crystal; symmetry; system; method; remark; net moment [μB per atom]
FePd2O6; P-31m; 2D form, 3-layer; r2SCAN+rVV10; doubtful; 0.44